DFT results

wurtzite gallium nitride, interstitial H (H_i), q = -1, defect density 1×10²⁰ cm⁻³, without phonon-carrier scattering | PBEsol (partly with r2SCAN force constants) + T-matrix and Boltzmann transport (remark: the same calculation in r2SCAN missed its lab check on dopants that give free carriers; the defect's scattering is probably a little low) | phonon thermal conductivity normal to the c-axis at 300 K: 149 W m⁻¹ K⁻¹ | c-axis lattice thermal conductivity κ_L at 300 K: 153 W m⁻¹ K⁻¹